Computed values

## LaAuTe (space group P4/nmm, #129)
r2SCAN+rVV10 results
interband ε2 (3 eV): 9.2
interband ε2 (5 eV): 10

## MgNb4Pt5 (space group P4/mmm, #123)
r²SCAN results
interband ε2 (0.5 eV): 63
interband ε2 (0.75 eV): 44
interband ε2 (1 eV): 43
interband ε2 (1.25 eV): 43
interband ε2 (1.5 eV): 40
interband ε2 (2 eV): 27

## Au3Ge (space group Pmm2)
r²SCAN results
interband ε2 (3 eV): 11
interband ε2 (5 eV): 6.0

## MgPt3Cu2 (space group Cmmm, #65)
r²SCAN results
interband ε2 (0.5 eV): 72
interband ε2 (0.75 eV): 44
interband ε2 (1 eV): 30
interband ε2 (1.25 eV): 23
interband ε2 (1.5 eV): 20
interband ε2 (2 eV): 16

## ScZr2Ga9 (space group P4/mmm)
r²SCAN results
interband ε2 (3 eV): 17
interband ε2 (5 eV): 12

## VCoAl5 (space group P4/mmm)
r²SCAN results
interband ε2 (0.5 eV): 30
interband ε2 (0.75 eV): 32
interband ε2 (1 eV): 31
interband ε2 (1.25 eV): 29
interband ε2 (1.5 eV): 29
interband ε2 (2 eV): 19

## ScAu4ZnAl2 (space group R-3m)
r²SCAN results
interband ε2 (3 eV): 13
interband ε2 (5 eV): 5.0

## SrMgSn6 (space group Amm2, #38)
r²SCAN results
interband ε2 (3 eV): 13
interband ε2 (5 eV): 4.2

## W2NiRh (space group Pmm2, #25)
r²SCAN results
interband ε2 (3 eV): 27
interband ε2 (5 eV): 14

## La2RuZn6 (space group C2/m, #12)
r²SCAN results
interband ε2 (3 eV): 13
interband ε2 (5 eV): 7.6

## BaNi8As4 (space group I4/m, #87)
r²SCAN results
interband ε2 (0.5 eV): 77
interband ε2 (0.75 eV): 46
interband ε2 (1 eV): 43
interband ε2 (1.25 eV): 30
interband ε2 (1.5 eV): 20
interband ε2 (2 eV): 14

## Ag4Au3Sn2 (space group C2/m, #12)
r²SCAN results
interband ε2 (0.5 eV): 138
interband ε2 (0.75 eV): 98
interband ε2 (1 eV): 48
interband ε2 (1.25 eV): 30
interband ε2 (1.5 eV): 22
interband ε2 (2 eV): 13

## HfTiNi4 (space group F-43m)
r²SCAN results
interband ε2 (0.5 eV): 66
interband ε2 (0.75 eV): 53
interband ε2 (1 eV): 59
interband ε2 (1.25 eV): 70
interband ε2 (1.5 eV): 52
interband ε2 (2 eV): 27

## ScMgHfFe (space group P4mm)
r²SCAN results
interband ε2 (0.5 eV): 47
interband ε2 (0.75 eV): 61
interband ε2 (1 eV): 28
interband ε2 (1.25 eV): 20
interband ε2 (1.5 eV): 23
interband ε2 (2 eV): 20

## YPd2Ge (space group Pnma, #62)
r²SCAN results
interband ε2 (0.5 eV): 46
interband ε2 (0.75 eV): 35
interband ε2 (1 eV): 27
interband ε2 (1.25 eV): 27
interband ε2 (1.5 eV): 26
interband ε2 (2 eV): 22

## Ba2Pt3AuGa4 (space group P-4m2)
r²SCAN results
interband ε2 (3 eV): 7.5
interband ε2 (5 eV): 5.4

## Sc2PdIn8 (space group P4/mmm, #123)
r²SCAN results
interband ε2 (0.5 eV): 54
interband ε2 (0.75 eV): 51
interband ε2 (1 eV): 45
interband ε2 (1.25 eV): 38
interband ε2 (1.5 eV): 34
interband ε2 (2 eV): 28

## Ta4ZnSi (space group P4/mcc, #124)
r²SCAN results
interband ε2 (3 eV): 17
interband ε2 (5 eV): 9.3

## Ag3In (space group I4/mmm)
r²SCAN results
interband ε2 (3 eV): 5.6
interband ε2 (5 eV): 3.3

## MnFe3 (space group I4/mmm, #139)
r²SCAN results
interband ε2 (0.5 eV): 109
interband ε2 (0.75 eV): 40
interband ε2 (1 eV): 19
interband ε2 (1.25 eV): 14
interband ε2 (1.5 eV): 13
interband ε2 (2 eV): 13

## Ba2CaIn3Sn4 (space group P-4m2)
r²SCAN results
interband ε2 (0.5 eV): 45
interband ε2 (0.75 eV): 31
interband ε2 (1 eV): 21
interband ε2 (1.25 eV): 22
interband ε2 (1.5 eV): 24
interband ε2 (2 eV): 19

## tetragonal EuTiO3
r²SCAN results
interband ε2 (3 eV): 0.29
interband ε2 (5 eV): 7.3

## La4Ni3Cu (space group Pmm2)
r²SCAN results
interband ε2 (0.5 eV): 53
interband ε2 (0.75 eV): 36
interband ε2 (1 eV): 33
interband ε2 (1.25 eV): 28
interband ε2 (1.5 eV): 25
interband ε2 (2 eV): 20

## Zr6RuPt (space group I4/mmm, #139)
r²SCAN results
interband ε2 (0.5 eV): 93
interband ε2 (0.75 eV): 65
interband ε2 (1 eV): 40
interband ε2 (1.25 eV): 33
interband ε2 (1.5 eV): 30
interband ε2 (2 eV): 26

## TiRhSn (space group P-62m, #189)
r²SCAN results
interband ε2 (3 eV): 19
interband ε2 (5 eV): 7.8

## Sc2Rh4GaSn (space group R-3m, #166)
r²SCAN results
interband ε2 (0.5 eV): 13
interband ε2 (0.75 eV): 11
interband ε2 (1 eV): 14
interband ε2 (1.25 eV): 19
interband ε2 (1.5 eV): 25
interband ε2 (2 eV): 16

## LaRh4In6 (space group I-42m, #121)
r²SCAN results
interband ε2 (0.5 eV): 101
interband ε2 (0.75 eV): 51
interband ε2 (1 eV): 35
interband ε2 (1.25 eV): 26
interband ε2 (1.5 eV): 22
interband ε2 (2 eV): 17

## Y3Zn4Al2 (space group C2/m, #12)
r²SCAN results
interband ε2 (0.5 eV): 57
interband ε2 (0.75 eV): 31
interband ε2 (1 eV): 23
interband ε2 (1.25 eV): 27
interband ε2 (1.5 eV): 19
interband ε2 (2 eV): 10

## Y2PtZn (space group Amm2, #38)
r²SCAN results
interband ε2 (3 eV): 6.6
interband ε2 (5 eV): 6.9

## Hf2CuN (space group Cmcm, #63)
r²SCAN results
interband ε2 (0.5 eV): 37
interband ε2 (0.75 eV): 29
interband ε2 (1 eV): 29
interband ε2 (1.25 eV): 29
interband ε2 (1.5 eV): 27
interband ε2 (2 eV): 23

## PdPtCu2 (space group Fm-3m)
r²SCAN results
interband ε2 (0.5 eV): 45
interband ε2 (0.75 eV): 31
interband ε2 (1 eV): 23
interband ε2 (1.25 eV): 24
interband ε2 (1.5 eV): 23
interband ε2 (2 eV): 20

## TaPt2Cu2 (space group C2/m, #12)
r²SCAN results
interband ε2 (3 eV): 21
interband ε2 (5 eV): 11